DFT results

| Formula | Case | Method | Remark | Lattice relaxation energy following the vertical +2 → +1 transition [eV] |
|---|---|---|---|---|
| N vacancy near the pseudomorphic Al₀.₅Ga₀.₅N/GaN(0001) interface | GaN (000-1) N-face against Al₀.₅Ga₀.₅N, interface 2, 6.2 Å into GaN, site bonded to 4 Ga | HSE | one site in one model; a metastable level; this method missed its lab check | 0.94 |